Ga2 Mg1 Pt9 (P4/mmm, no. 123) by r2SCAN meta-GGA -> formation energy -0.51 eV/atom
As1 C1 Nb1 Ti1 (P6̄m2, no. 187) by r2SCAN meta-GGA -> formation energy -0.91 eV/atom
Tl2CeI4Br2 (C2/m) by r2SCAN+rVV10 -> formation energy -1.16 eV/atom
Rb3TbY2Te6 (C2/m) by r2SCAN+rVV10 -> formation energy -1.66 eV/atom